Computed values

HISS+SOC run on YPdNiIn, (110) film, about 9 Å thick, with Tl for the outermost In finished: calculated band gap Eg = 0.00 eV